Calculated properties

Sc<sub>2</sub>InAlC (#123), Ga-for-In substitution (GaIn), 1 in 6
functional: DFT-PBEsol
density of states within about 0.4 eV of the Fermi level: 0.280 states/eV per atom

Pt<sub>9</sub>ZnIn<sub>2</sub> (#123)
functional: MS1
density of states within about 0.4 eV of the Fermi level: 0.657 states/eV per atom

Co<sub>3</sub>Ag<sub>2</sub>Cu<sub>3</sub> (#8), neutral Co vacancy defect (VCo) (next to 5 Ag, 2 Co and 5 Cu), 24-atom cell
functional: DFT-r2SCAN
density of states within about 0.4 eV of the Fermi level: 0.579 states/eV per atom
spin polarisation near the Fermi level: -52.28 %
net spin moment of the cell: 15.05 μB
largest spin moment on one atom: 2.005 μB

Sn<sub>2</sub>S<sub>3</sub>Te (#6), Ge-for-Sn substitution (GeSn) (site 2 of 4), 1 in 8
functional: HSE06+D3(BJ)
density of states within about 0.4 eV of the Fermi level: 0.118 states/eV per atom

WPt<sub>14</sub>Pd (#123), Ag-for-Pt substitution (AgPt) (site 1 of 5), 1 in 28
functional: DFT-PBEsol
density of states within about 0.4 eV of the Fermi level: 1.155 states/eV per atom

FePdP (#129), Sb-for-P substitution (SbP), 1 in 8
functional: DFT-PBEsol
density of states within about 0.4 eV of the Fermi level: 0.878 states/eV per atom
spin polarisation near the Fermi level: -41.25 %
net spin moment of the cell: 5.127 μB
largest spin moment on one atom: 0.702 μB

MgHf<sub>2</sub>C (#160)
functional: DFT-r2SCAN
density of states within about 0.4 eV of the Fermi level: 0.575 states/eV per atom

CoS (#164), Ni-for-Co substitution (NiCo), 1 in 18
functional: DFT-PBEsol
density of states within about 0.4 eV of the Fermi level: 0.793 states/eV per atom

Pt5TlP (P4/mmm), neutral Tl-on-Pt antisite (11-fold site), 28-atom cell
functional: DFT-r2SCAN
density of states within about 0.4 eV of the Fermi level: 0.319 states/eV per atom

HfRh<sub>2</sub>Ga (#139), Ni-for-Rh substitution (NiRh), 1 in 16
functional: DFT-HSE06
density of states within about 0.4 eV of the Fermi level: 0.245 states/eV per atom

SrZnGa2Sn (Imm2)
functional: DFT-HSE06
density of states within about 0.4 eV of the Fermi level: 0.188 states/eV per atom

HfTi<sub>6</sub>SiC<sub>4</sub> (#187)
functional: optB88-vdW
density of states within about 0.4 eV of the Fermi level: 0.465 states/eV per atom

Nb4N5 (I4/m), Hf substituting for Nb, 1 in 16
functional: r2SCAN+SOC
density of states within about 0.4 eV of the Fermi level: 0.207 states/eV per atom

W<sub>6</sub>Mo<sub>3</sub>Cr<sub>3</sub>C<sub>2</sub>N<sub>10</sub> (#8)
functional: DFT-HSE06
density of states within about 0.4 eV of the Fermi level: 0.346 states/eV per atom

Rh<sub>2</sub>WO<sub>6</sub> (#136), Cr-for-W substitution (CrW), 1 in 4
functional: MS0
density of states within about 0.4 eV of the Fermi level: 0.205 states/eV per atom
net spin moment of the cell: 0.000 μB
largest spin moment on one atom: 2.296 μB

LaIrSbO (#129)
functional: DFT-PBEsol
density of states within about 0.4 eV of the Fermi level: 0.349 states/eV per atom

In3Te4 (R-3m)
functional: HSE06+D3(BJ)
density of states within about 0.4 eV of the Fermi level: 0.194 states/eV per atom

U<sub>3</sub>As<sub>4</sub> (#220), Y-for-U substitution (YU), 1 in 12
functional: DFT-r2SCAN
density of states within about 0.4 eV of the Fermi level: 0.763 states/eV per atom
spin polarisation near the Fermi level: 80.16 %
net spin moment of the cell: 21.01 μB
largest spin moment on one atom: 2.045 μB

CaYZn<sub>4</sub> (#71), neutral Y vacancy defect (VY), 24-atom cell
functional: vdW-DF-cx
density of states within about 0.4 eV of the Fermi level: 0.638 states/eV per atom

LiRhGa2 (Fm-3m), neutral Li-on-Rh antisite, 64-atom cell
functional: DFT-PBEsol
density of states within about 0.4 eV of the Fermi level: 0.348 states/eV per atom

Hf3Ta4NbC8 (Cm)
functional: DFT-HSE06
density of states within about 0.4 eV of the Fermi level: 0.232 states/eV per atom

Sn<sub>4</sub>S<sub>3</sub>Se<sub>2</sub>Te<sub>3</sub> (#156), neutral S-on-Sn antisite (SSn) (site 1 of 4), 36-atom cell
functional: r2SCAN+D3(BJ)
density of states within about 0.4 eV of the Fermi level: 0.176 states/eV per atom

ZrNi<sub>2</sub>In<sub>5</sub> (#12), Fe-for-Ni substitution (FeNi), 1 in 8
functional: DFT-r2SCAN
density of states within about 0.4 eV of the Fermi level: 0.378 states/eV per atom
spin polarisation near the Fermi level: -11.60 %
net spin moment of the cell: 2.324 μB
largest spin moment on one atom: 2.372 μB

W<sub>2</sub>B (#140), neutral W vacancy defect (VW), 24-atom cell
functional: DFT-r2SCAN
density of states within about 0.4 eV of the Fermi level: 0.461 states/eV per atom